Compound & Space group & System & Theory & Remark & Result \\
\hline
Ga2MnWO8 (gallium manganese tungsten oxide) & Cmmm, #65 & - & SOGGA11-X & - & calculated largest spacing between adjacent energy levels near the Fermi level 3.834 eV; calculated E_gap (HOMO-LUMO) 3.834 eV; maximum local spin moment 3.023 μ_B \\
CuO2Br & - & (11-20) film, about 9 Å thick (on the ordered crystal's own axes) & DFT-r2SCAN & doubtful & workfunction 5.97 eV \\
Y3PdIn2Al3 intermetallic & P-62m, #189 & - & DFT-HSE06 & doubtful: it includes the strain energy of another functional's geometry & ΔE_f -0.77 eV atom⁻¹ \\
SrPdSn3 & I4mm & Ba substituting for Sr, 1 in 5 & PET-OMat-S (machine-learned potential) & - & substitution energy -0.32 eV \\